Computed values

According to r2SCAN, the (111) facet of cubic Ru-Fe-Al compound Ru₂FeAl [Fm3̄m, #225] (Ru-terminated, with Fe beneath) has a work function of 4.10 eV.